Computed values

1. monoclinic V2Zn4O9 (P21): DFT (r2SCAN) electron mass (along b) 2.3 m_e, electron mass (at 27° from the normal to the ab plane) 4.4 m_e, electron mass (at 27° from a) 25 m_e
2. Fr2PdI2Cl4 (I4/mmm): r2SCAN+rVV10 electron mass (in the ab plane) 2.9 m_e, electron mass (along c) 0.080 m_e
3. monoclinic NpCa2O5 (C2/c): DFT (r2SCAN) electron mass (along c) 1.7 m_e, electron mass (along b) 43 m_e
4. perovskite samarium scandate: DFT (r2SCAN) electron mass (along b) 1.4 m_e, electron mass (along a) 2.8 m_e, electron mass (along c) 4.1 m_e
5. trigonal ZrTlKF6 (P-31c): DFT (r2SCAN) electron mass (in the ab plane) 1.8 m_e, electron mass (along c) 0.51 m_e
6. orthorhombic Sn3MgBr8 (C222): r2SCAN+rVV10 electron mass (along c) 0.20 m_e, electron mass (along a) 0.23 m_e, electron mass (along b) 2.2 m_e
7. tetragonal Ga2BaPo4 (I422): r2SCAN+rVV10 electron mass (in the ab plane) 0.19 m_e, electron mass (along c) 0.21 m_e
8. triclinic PbC4NH5S2 (P-1): DFT (r2SCAN) electron mass (at 27° from a) 0.56 m_e, electron mass (at 17° from [1−11]) 3.4 m_e, electron mass (at 14° from [1−1−1]) 6.4 m_e